{"compound": "rhombohedral BiAlO3", "system": "Au_Al defect, site fraction 1/8", "method": "DD-RSH-CAM", "theoretical gap between the highest occupied and lowest unoccupied levels [eV]": 3.523, "net spin magnetization integrated over the cell [μB]": 2, "max. atomic spin moment ms [μB]": 1.012}
{"compound": "FeGe2 (iron germanide)", "space_group": "P4_2/mnm, No. 136", "method": "DFT (PBEsol)", "theoretical gap between the highest occupied and lowest unoccupied levels [eV]": 0.000}
{"compound": "Sn3Ge4Se2Te5", "space_group": "Cm, No. 8", "system": "neutral Sn_Se defect (next to 3 Ge and 3 Sn), supercell size: 42 atoms", "method": "DFT (PBEsol)", "theoretical gap between the highest occupied and lowest unoccupied levels [eV]": 0.000}
{"compound": "In2Ga3BAs6", "space_group": "Pmm2, No. 25", "system": "neutral Va_In defect (site 1 of 2), supercell size: 24 atoms", "method": "DFT (PBEsol)", "theoretical gap between the highest occupied and lowest unoccupied levels [eV]": 0.000}
{"compound": "Ca3InN3 (calcium indium nitride)", "space_group": "Cmcm, No. 63", "system": "neutral Va_Ca defect (site 2 of 2), supercell size: 28 atoms", "method": "AM05", "remark": "doubtful: the moment doesn't fit the electron count, so bands are partly filled on this k-mesh", "theoretical gap between the highest occupied and lowest unoccupied levels [eV]": 0.000}
{"compound": "Zr3TiTe8", "system": "sheet", "method": "HSE06 hybrid DFT", "theoretical gap between the highest occupied and lowest unoccupied levels [eV]": 0.000}
{"compound": "Mg3Nb6O11", "space_group": "P-3m1", "system": "B substituting for O (next to 1 Mg and 3 Nb), 1 in 22", "method": "HSE06 hybrid DFT", "theoretical gap between the highest occupied and lowest unoccupied levels [eV]": 0.000}
{"compound": "BeZnGe2As4", "space_group": "I-42m, No. 121", "method": "PBEsol+D3(BJ)", "theoretical gap between the highest occupied and lowest unoccupied levels [eV]": 0.000}
{"compound": "In3PAs2", "space_group": "P6_3mc, No. 186", "method": "DFT-LDA", "theoretical gap between the highest occupied and lowest unoccupied levels [eV]": 0.000}
{"compound": "SnGe5Se5Te", "space_group": "P3m1, No. 156", "system": "In_Sn defect, site fraction 1/4", "method": "DFT (PBEsol)", "remark": "doubtful: it relaxed to a cell whose proportions differ from the given one's by over 8%", "theoretical gap between the highest occupied and lowest unoccupied levels [eV]": 0.000}
{"compound": "K2SnSeTe", "space_group": "P2_1/m, No. 11", "system": "Bi_Te defect, 25% Bi doping", "method": "DFT (PBEsol)", "theoretical gap between the highest occupied and lowest unoccupied levels [eV]": 0.000}
{"compound": "Ti3Ni4Si4 (titanium nickel silicide)", "space_group": "C2/m, No. 12", "system": "neutral Va_Ti defect (13-fold site), supercell size: 33 atoms", "method": "HSE06 hybrid DFT", "theoretical gap between the highest occupied and lowest unoccupied levels [eV]": 0.000}
{"compound": "InGa6Sb7", "space_group": "P1", "system": "neutral Ga vacancy (site 4 of 6), 28-atom cell", "method": "DFT (PBEsol)", "theoretical gap between the highest occupied and lowest unoccupied levels [eV]": 0.000}
{"compound": "Y7RuO12", "space_group": "P-1", "system": "far pair", "method": "WC", "theoretical gap between the highest occupied and lowest unoccupied levels [eV]": 0.102}
{"compound": "CdO (cadmium oxide)", "space_group": "P6_3mc, No. 186", "method": "DFT (PBEsol)", "theoretical gap between the highest occupied and lowest unoccupied levels [eV]": 0.000}
{"compound": "Si2Te", "system": "neutral Si vacancy (next to 2 Si and 2 Te) in a sheet, 24-atom cell", "method": "HSE06 hybrid DFT", "theoretical gap between the highest occupied and lowest unoccupied levels [eV]": 0.000}
{"compound": "Ge4Si3C3", "space_group": "Cm, No. 8", "system": "neutral Va_Ge defect (next to 1 C), supercell size: 30 atoms", "method": "MS-PBEl", "remark": "doubtful: the moment doesn't fit the electron count, so bands are partly filled on this k-mesh", "theoretical gap between the highest occupied and lowest unoccupied levels [eV]": 0.000}
{"compound": "4H-Ge", "space_group": "P63/mmc", "method": "vdW-DF3-opt1", "remark": "doubtful: the k-points may have missed a band edge, or a crossing of bands", "theoretical gap between the highest occupied and lowest unoccupied levels [eV]": 0.055}
{"compound": "Cd4SnGeO8", "space_group": "C2/m, No. 12", "system": "neutral Va_O defect (next to 1 Ge), supercell size: 28 atoms", "method": "DFT (PBEsol)", "theoretical gap between the highest occupied and lowest unoccupied levels [eV]": 0.000}
{"compound": "FeAlF6", "space_group": "P-31c", "system": "neutral Fe vacancy, 48-atom cell", "method": "HSE06 hybrid DFT", "theoretical gap between the highest occupied and lowest unoccupied levels [eV]": 3.014, "net spin magnetization integrated over the cell [μB]": 28, "max. atomic spin moment ms [μB]": 4.296}
{"compound": "Y3RuI3 (yttrium ruthenium iodide)", "space_group": "P2_1/m, No. 11", "system": "La_Y defect (12-fold site), site fraction 1/12", "method": "HSE06 hybrid DFT", "theoretical gap between the highest occupied and lowest unoccupied levels [eV]": 0.000}
{"compound": "NbVI6 (niobium vanadium iodide)", "space_group": "P-31m, No. 162", "system": "neutral Cu_i defect, supercell size: 24 atoms", "method": "N12", "remark": "doubtful: the moment doesn't fit the electron count, so bands are partly filled on this k-mesh", "theoretical gap between the highest occupied and lowest unoccupied levels [eV]": 0.000}
{"compound": "Tl2MnGeCl6", "space_group": "R-3, No. 148", "system": "neutral Ge_Tl defect, supercell size: 30 atoms", "method": "HSE06 hybrid DFT", "remark": "not the ground state", "theoretical gap between the highest occupied and lowest unoccupied levels [eV]": 1.352, "net spin magnetization integrated over the cell [μB]": 16, "max. atomic spin moment ms [μB]": 4.577}
{"compound": "stannite Cu2HgGeTe4", "space_group": "I-42m, No. 121", "system": "Tl_Hg defect, site fraction 1/4", "method": "r²SCAN+rVV10", "theoretical gap between the highest occupied and lowest unoccupied levels [eV]": 0.000}